Simulation summary

With r2SCAN+rVV10, we obtain for a surface Ni atom (bonded to 6 Al and 4 Ni, and to 2 C of the adsorbate; 0.1 Å above the adsorbate-free surface's top heavy atom) beside intact adsorbed C2H4 on bare, unpassivated (110) NiAl (adsorption density 1.08 nm⁻²) a min. Ni-Al bond distance of 2.49 Å, a longest Ni–Al bond length of 2.59 Å, a lower end of the Ni–Ni bond-length range of 2.94 Å, a longest Ni–Ni bond of 2.99 Å, a length of the shortest nickel–carbon bond to the adsorbate of 2.07 Å and a Ni-C bond length to adsorbate (max) of 2.08 Å.